First-principles data

| compound | symmetry | case | functional | remark | result |
|---|---|---|---|---|---|
| Br-doped HfS2 (P3̅m1), 5.56% Br_S, 1.7×10²¹ cm⁻³ | - | layered bulk, neutral dopants in a periodic supercell, undoped r2SCAN+rVV10 lattice parameters, without SOC | LAK on r2SCAN+rVV10 geometries | not checked against measurements | free-electron count per dopant 1 |
| reaction Ti(cyclo[CCHCHCHCH])(Cp)* → Ti(Cp)* + cyclo[CCHCHCHCH]* on N/Ti-terminated TiN(100) | - | - | r2SCAN+rVV10//rev-vdW-DF2 | the same calculation in rev-vdW-DF2 missed its lab check | transition-state energy relative to the adsorbed reactant 1.69 eV |
| amorphous gallium tin oxide with Ga:Sn = 1:1 | - | - | r2SCAN meta-GGA | a learned potential made the glass; not checked against measurements | percentage of 2-coordinated O 7 %; percentage of 3-coordinated O 87 %; percentage of 4-coordinated O 6 % |
| clean CoSi2(111) surface with Si–Co–Si trilayer termination | - | Cl atom (in Cl3Nb; bonded to Nb, and to Si of the surface; one of 2 alike) of reacted NbCl5 (split into Cl3Nb (on Co and Si) and 2 × Cl (on Si)), coverage 0.91 × 10¹⁴ cm⁻² | PBEsol ΔSCF on r2SCAN+rVV10 geometries | its lab check passed, but had no case like this; other products may be lower | Cl 2p3/2 binding energy (referenced to the Fermi level, calibrated to one measured line) 198.57 eV |
| amorphous InGaZnO4 with 6.9 OH per nm² | - | band of the scissor of SiH2 bonded to two O (mixed with the bend of OH bonded to Ga and In; one mode per cell) at the reacting site after the step O-SiH2(NEt2)* + H2O → O-SiH2(OH)* + HNEt2 (earlier: SiH2(NEt2)2 binds at O-H and loses NEt2 as HNEt2), 1.2 nm² cell | DFT (PBEsol) | not checked against measurements; one small patch, and a learned potential made the glass; the product may have lower forms; rough, from few k-points | I_IR per cell (in-plane, x + y) 60 km/mol |
| a-InGaO (In:Ga = 1:5) | - | O atom (bonded to 3 Ga; 2.57 Å from the defect) at an O vacancy holding one H (charge +1; as H on metal; the missing O was bonded to 3 Ga; nearest metals Ga at 1.8 Å, Ga at 2.0 Å, Ga at 2.1 Å, Ga at 3.1 Å and Ga at 3.6 Å) | HSE06 on r2SCAN geometries | such values missed their lab check; a learned potential made the glass | ¹⁷O quadrupole coupling constant (C_Q) 4.98 MHz |
| ordered Hf0.5Zr0.5O2 | #7 | substitutional S impurity at the O site, 2Hf+1Zr-coordinated O site (mean 2.11 Å), net spin polarization 1 μB in the +3 charge state and 0 μB in the +2 charge state, +2 state taken in its metastable configuration | HSE06 hybrid DFT | one charge is never the lowest (negative U); the carrier changes its orbital on the way; from an extrapolated curve; such barriers missed their lab check, and real ones can be far lower | ΔE_b for electron capture, q = +3 (classical, from potential energy curves along the configuration coordinate) 1.29 eV |
| KTaO3 | Pm-3m | cubic perovskite structure, in tension along [111], other stresses relaxed | r2SCAN meta-GGA | run without spin, though a magnetic state lies lower at the highest stress; past the first instability in r2SCAN | lowest phonon frequency at 42.5% tensile strain (small-supercell wavevectors, translational modes excluded, negative if imaginary) -22.05 THz |
| 4H-SiC | P63mc | N on C's site next to S on C's site, 4H polytype, charge 0, spin 1/2, on the hexagonal site of C and the quasi-cubic site of C, about Cs symmetry, nucleus: Si with 4 C at 1.88 to 1.90 Å, 2.75 Å from the atom with the most spin | DD-PBE0 on HSE06 geometries | probably depends on the cell's size | spin density integrated over the atom's Voronoi cell 0.058 electrons |
| MgAl2O4 | #227 | spinel, shear system (111)[11-2], other stress components relaxed | r2SCAN meta-GGA | - | interatomic distance of the most elongated Mg-O neighbor pair at 0% applied shear strain 1.938 angstrom; interatomic distance of the most elongated Mg-O neighbor pair at 1.4% applied shear strain 1.941 angstrom; interatomic distance of the most elongated Mg-O neighbor pair at 3.5% applied shear strain 1.944 angstrom; interatomic distance of the most elongated Mg-O neighbor pair at 7% applied shear strain 1.950 angstrom; interatomic distance of the most elongated Mg-O neighbor pair at 10.5% applied shear strain 1.957 angstrom; interatomic distance of the most elongated Mg-O neighbor pair at 14% applied shear strain 1.964 angstrom |
| rock-salt MgO with 2 Hf for Mg and 2 Mg vacancies per 16 formula units | - | energetically most favorable arrangement found, stress-free cell (C2/m) | r2SCAN+rVV10 | not checked against measurements | effective co-ordination number of hafnium 5.6; greatest distance of any Hf atom from its ideal site 0.21 angstrom; greatest distance of any O atom from its ideal site 0.21 angstrom |
| atomic F adsorbed on Al-terminated γ-TiAl(110) precovered with 17.5 Al per nm² | - | in-plane cell area 1.37 nm² | rev-vdW-DF2 | - | shortest F–Al bond length between adsorbate and surface 1.90 angstrom |